## GaN, copper substitutional on gallium, charge 0, spin 1, about Cs symmetry, nucleus: Ga with 4 N at 1.91 to 1.95 Å, 3.22 Å from the atom with the most spin, mean of 2 alike
r²SCAN on HSE06 geometries results
quadrupole coupling eQVzz/h of ⁶⁹Ga: -6.52 MHz
net spin on the atom (in its Voronoi cell): -0.002 electrons

## Co (0001), bare, reaction [C5H14NSi]* + CoCp2 → C5H5* + [C5H14NSi]Co(C5H5)* (CoCp2 = bis(cyclopentadienyl)cobalt) at a full inhibitor layer of (dimethylamino)trimethylsilane (bound by SiMe3(NMe2) → SiC5H14N* + ½ H2; 2.0 per nm²), 1.47 nm² supercell, gas pressure 10 Pa
transition-state theory on rev-vdW-DF2//r²SCAN+rVV10 results
remark: not checked against measurements; from a constrained structure, not a true saddle; its electronic state is in doubt; with estimated vibrations
log10 of the rate constant of the reaction from the adsorbed state in s⁻¹ (250 °C): -14.3